Simulation summary

Stillinger-Weber (force field) run on Hg2Cd4Se2Te3S (C2) finished: transverse speed of sound in a polycrystal = 1.836 km/s, elastic Debye temperature = 196.0 K
HSE06 hybrid DFT run on CuZnSc4Mg4 (Cmmm) (remark: doubtful) finished: energy of mixing from Mg2Sc2Cu and Mg2Sc2Zn in the I4/mmm structure = 6.260 meV/atom
mBJ run on InAuTi (F-43m), +1% biaxial strain parallel to (001) finished: computed smallest direct gap = 0.677 eV
SG4 run on W2AlC (Cm) finished: density of states within about 0.4 eV of the Fermi level = 0.618 states/eV per atom
M11 run on Sr3GeN3 (R-3), keeping the Ca3GeN3 lattice finished: computed smallest direct gap = 5.125 eV
DFT (PBEsol) run on ZnAgYLa (P4mm) finished: energy of formation = -0.30 eV per atom
r2SCAN meta-GGA run on GeSi11 (P3m1) finished: mean electron mass = 0.28 electron masses
HSE12s run on WSc (P4/nmm), keeping the TiW lattice finished: density of states within about 0.2 eV of the Fermi level = 0.671 states/eV per atom, mean Fermi velocity = 3.834 10⁵ m/s
r2SCAN meta-GGA run on Al2Bi2BaO7 (R32) finished: mean electron mass = 0.86 electron masses
HSE06 hybrid DFT run on CrVMoTaC2 (P4mm), uniaxially strained by +2% along [110] finished: lowest optical phonon at the zone centre (negative if imaginary) = 146.5 cm⁻¹
GW (G0W0@HSE06) run on MoV2O8 (Cmm2), -2.25% strain along [010], no Poisson relaxation finished: computed smallest direct gap = 3.077 eV
AM05 run on W2V3 (Fmmm), on the lattice of Ta2V3 finished: computed band gap = 0.00 eV
HSE06 hybrid DFT run on Ti2HfN2 (C2/m) finished: computed band gap = 0.00 eV
r2SCAN meta-GGA run on Ti3La4O12 (R-3), +0.75% biaxial strain parallel to (0001) finished: strain normal to the (0001) plane = -0.577 %
HSE06 hybrid DFT run on Al3GaAs4 (P-43m), +1.5% biaxial strain parallel to (001) finished: computed band gap = 1.75 eV [expt.: unstrained Ga0.25Al0.75As (alloy, F-43m): band gap 2.0 eV (300 K, indirect, Schottky barrier photoresponse)]
SOGGA11 run on Sn2Ag2La (I4/mmm) finished: density of states within about 0.2 eV of the Fermi level = 0.274 states/eV per atom
HISS run on Pt5PdCo2 (I4/mmm), uniaxially strained by +1.2% along [001] finished: volume = 14.7 Å³ per atom
r²SCAN-L run on NiIrMnTa (Pmmm), keeping the VMnIrNi lattice finished: net moment = 0.62 μB per atom
r2SCAN meta-GGA run on La3Te2S (P-3m1), at a pressure of 4 GPa finished: density of states within about 0.2 eV of the Fermi level = 0.631 states/eV per atom, Drude plasma energy (in the basal plane) = 3.765 eV, resistivity times mean free path, ρλ (mean over directions) = 17.34 10⁻¹⁶ Ω m², resistivity times mean free path, ρλ (in the basal plane) = 18.87 10⁻¹⁶ Ω m², resistivity times mean free path, ρλ (along c) = 14.93 10⁻¹⁶ Ω m²
sX-LDA run on zinc-blende AlN, uniaxially strained by -0.5% along [111] finished: computed band gap = 4.29 eV [expt.: unstrained AlN (zincblende, F-43m): band gap 5.4 eV (298 K)]
r2SCAN meta-GGA run on B2NP (P3m1), +1.5% biaxial strain parallel to (11-20) finished: lattice constant a = 2.919 Å, lattice constant c = 4.930 Å, density = 3.071 g/cm³, mean distance to the nearest neighbour = 1.706 Å, shortest distance from P to its first shell of neighbours = 1.852 Å, longest distance from P to its first shell of neighbours = 2.006 Å
PET-OMat-S (machine-learned potential) run on Cd2RuZr3 (P4/mmm) (remark: without LO-TO splitting) finished: top optical phonon = 215 cm⁻¹
r2SCAN meta-GGA run on ZnRh2Hf (Fm-3m) finished: energy of formation = -0.90 eV per atom
SCAN run on NiPdGeSi (Pmn2_1) (remark: doubtful: it includes the strain energy of another functional's geometry) finished: energy of formation = -0.45 eV per atom
DFT (PBEsol) run on FeLa2MgSe6 (R-3) finished: lowest optical phonon at the zone centre (negative if imaginary) = 63.68 cm⁻¹
r2SCAN meta-GGA run on ZnSe (P3m1), under biaxial strain of +3% in the (0001) plane, other dimensions fixed finished: mean distance to the nearest neighbour = 2.484 Å, shortest distance from Se to its first shell of neighbours = 2.481 Å, longest distance from Se to its first shell of neighbours = 2.511 Å
DFT (PBEsol) run on Co3N (P6322), -2.25% biaxial strain in the (11-20) plane, other dimensions held (remark: without LO-TO splitting) finished: top optical phonon = 646 cm⁻¹
PET-MAD-S 1.6 (machine-learned potential) run on HgBeZnTe3 (P3m1) finished: elastic constant C44 = 20.70 GPa, Poisson's ratio (Hill average) = 0.290, longitudinal speed of sound in a polycrystal = 3.450 km/s, transverse speed of sound in a polycrystal = 1.875 km/s, elastic Debye temperature = 203.3 K
PET-MAD-S 1.6 (machine-learned potential) run on Pb7Se5Te2 (R-3m) finished: elastic constant C44 = 35.99 GPa, Poisson's ratio (Hill average) = 0.291, longitudinal speed of sound in a polycrystal = 3.024 km/s, transverse speed of sound in a polycrystal = 1.642 km/s, elastic Debye temperature = 173.4 K
optPBE-vdW run on rock-salt GaTe, +0.75% biaxial strain parallel to (001) finished: lowest optical phonon at the zone centre (negative if imaginary) = 53.83 cm⁻¹
HISS run on Fe2Si (P-3m1), +0.5% biaxial strain parallel to (0001) (remark: doubtful) finished: energy relative to the unstrained cell = 0.709 meV/atom, mean in-plane stress, positive in tension = 1.916 GPa
DFT (PBEsol) run on WScBaNaO6 (F-43m) (remark: doubtful) finished: hole mass (harmonic mean over directions) = 1.549 m_e